According to GGA-PBE, a sheet of α-TiCl3 (R-3) (2 layers) has a vacuum work function of 5.21 eV. At the PBE+D3(BJ) level, a (100)-oriented surface of CuSn$_{4}$AuBi$_{4}$ (C2, No. 5) (thickness t = 6.6 Å) shows a vacuum work function of 3.84 eV. At the GGA-PBE level, a (100)-oriented surface of Ru$_{2}$CoCuAl$_{2}$ (Cmmm, No. 65) (thickness t = 8.2 Å) shows a vacuum work function of 4.64 eV. At the r²SCAN+rVV10 level, a (11$\bar{2}$0)-oriented surface of TaPbSe$_{2}$ (P$\bar{6}$m2, No. 187) (thickness t = 5.1 Å) shows a vacuum work function of 4.54 eV. At the GGA-PBE level, the (010) surface of MnFeCo2 (Immm) (8.1 Å film) shows a vacuum work function of 4.78 eV. At the AM05 level, a (110)-oriented surface of CuAu-type NaBi (thickness t = 9.6 Å) shows a vacuum work function of 2.69 eV. According to r²SCAN, a (11$\bar{2}$0)-oriented surface of PdSe (P6$_{3}$/mmc, No. 194) (thickness t = 5.7 Å) has a vacuum work function of 5.03 eV. According to GGA-PBE, a thin film exposing the (001) face of ScAu$_{2}$ (about 13 Å thick, with silver in place of the outermost gold) has a vacuum work function of 4.30 eV. At the rev-vdW-DF2 level, a 2D sheet of CdI2-type FeBr$_{2}$ (P$\bar{3}$m1, No. 164) (3L) shows a vacuum work function of 5.42 eV. According to DFT-LDA, a 2D sheet of ZrPI (P3m1, No. 156) (4L) (remark: doubtful) has a vacuum work function of 6.45 eV. According to rev-vdW-DF2, a (10$\bar{1}$0)-oriented surface of HfTaC$_{2}$ (R$\bar{3}$m, No. 166) (thickness t = 5.5 Å) has a vacuum work function of 4.44 eV. At the GGA-PBEsol level, the (100) surface of PtPdSi (I-4m2) (6.0 Å film) shows a vacuum work function of 4.97 eV. According to GGA-PBEsol, a (110)-oriented surface of TiZrCN (P4/mmm, No. 123) (thickness t = 11.2 Å) has a vacuum work function of 3.19 eV. According to PW91, the (110) surface of RuRhAl2 (P4/mmm) (10.5 Å film) has a vacuum work function of 4.76 eV. According to GGA-PBE, a (11$\bar{2}$0)-oriented surface of Pb$_{2}$PF (R$\bar{3}$m, No. 166) (thickness t = 6.2 Å) has a vacuum work function of 4.23 eV. At the WC level, a (111)-oriented surface of L12 AuAg$_{3}$ (Pm$\bar{3}$m, No. 221) (thickness t = 7.2 Å) shows a vacuum work function of 4.81 eV.